First-principles data

Task: estimate the TPSS result for Cd3PSb in P3m1 (at p = 2 GPa).
Answer: near-Fermi-level density of states (DOS, window half-width ≈ 0.2 eV) 0.256 states/eV per atom

Q: What does revTPSS give for Pb2CoWS6 in Fm-3m (at p = 8 GPa) (remark: doubtful)?
A: The near-Fermi-level density of states (DOS, window half-width ≈ 0.2 eV) is 0.453 states/eV per atom and the degree of spin polarisation around EF is 35.82 %.

Task: estimate the DFT-PBEsol result for Bi2RuCoO6 in P4/mmm.
Answer: near-Fermi-level density of states (DOS, window half-width ≈ 0.2 eV) 0.705 states/eV per atom, degree of spin polarisation around EF -41.25 % and highest spin magnetic moment among all atomic sites 1.831 Bohr magnetons

Q: What does AM05 give for CoPd2NiGe4 in Pm (-1% (001) biaxial strain)?
A: The near-Fermi-level density of states (DOS, window half-width ≈ 0.2 eV) is 0.321 states/eV per atom.